RuCo₂Ag (112̄0) in P3m1, #156, 6.6 Å slab; r2SCAN+rVV10 (remark: doubtful: it includes the strain energy of another functional's geometry); surface energy: 2.13 J/m²
Ta2MoN3 in P-6m2, (11-20) surface, 7.3 Å film; r2SCAN+rVV10 (remark: doubtful: it includes the strain energy of another functional's geometry); surface energy: 3.07 J/m²
NbPd2Al3 in P4/mmm, (101) surface, 8.5 Å film; MS-PBEl (remark: doubtful: it includes the strain energy of another functional's geometry); surface energy: 1.92 J/m²
Mg2C3 in Pnnm, (001) surface, 5.6 Å film; PET-MAD-S 1.6 (machine-learned potential); surface energy: 1.14 J/m²
In3Ga2Sb5 in I-4m2, (100) surface, 4.5 Å film; DFT-LDA (remark: doubtful: it includes the strain energy of another functional's geometry); surface energy: 0.47 J/m²
Mg2Cd2HgTe5 in Imm2, (100) surface, 4.6 Å film; HSE; surface energy: 0.21 J/m²
ZnTa2O6 in P42/mnm, (100) surface, 4.7 Å film; vdW-DF3-opt2 (remark: doubtful: it includes the strain energy of another functional's geometry); surface energy: 1.14 J/m²
Ru₂PtAg (112̄0) in R3m, #160, 4.1 Å slab; r2SCAN+SOC (remark: doubtful: it includes the strain energy of another functional's geometry); surface energy: 2.25 J/m²
Ta2Nb5 in R-3m, (10-11) surface, 7.9 Å film; vdW-DF-C09 (remark: doubtful: it includes the strain energy of another functional's geometry); surface energy: 2.98 J/m²
HfW₂RuO₈ (010) in Cmm2, #35, 3.4 Å slab; GGA-PBEsol; surface energy: 1.09 J/m²
HfFeRhAl (110) in F4̄3m, #216, 10.8 Å slab; HSE (remark: doubtful: it includes the strain energy of another functional's geometry); surface energy: 1.97 J/m²
CaScZnGa (110) in F4̄3m, #216, 4.9 Å slab; PET-OMat-S (machine-learned potential); surface energy: 0.59 J/m²
Ti₄GeC₂Bi (112̄0) in P6̄m2, #187, 4.7 Å slab; r2SCAN+SOC (remark: doubtful: it includes the strain energy of another functional's geometry); surface energy: 1.82 J/m²
SrLa₅In₄ (110) in P4/mmm, #123, 8.3 Å slab; r²SCAN; surface energy: 0.71 J/m²
Nb₂CrRu (110) in P4/mmm, #123, 6.6 Å slab; GGA-PBEsol; surface energy: 2.90 J/m²
AcOH (101̄0) in R3̄m, #166, 4.8 Å slab; HSE (remark: doubtful: it includes the strain energy of another functional's geometry); surface energy: 1.08 J/m²